We ran HSE06 hybrid DFT on CdMg2Zn2S2Te3 [Cm] (remark: doubtful: it includes the strain energy of another functional's geometry) and found that its energy of mixing from CdZn4S2Te3 and CdMg4S2Te3 in the Cm structure is 23.49 meV/atom.